Computed values

an extra Rh atom in amorphous SiO2 of low density (charge +1, mean over cells' lowest sites) was studied in r2SCAN meta-GGA (remark: the glass is a bond-switching model), where its Bader partial charge of rhodium equals 0.72 e and its total spin moment of the cell equals 2 μB.